According to DFT-r2SCAN, WMo₃Te₆S₂ [Pm, monoclinic] (remark: doubtful: it includes the strain energy of another functional's geometry) has an energy of mixing from WMo3Te8 and WMo3S8 in the Pmm2 structure of 29.41 meV/atom.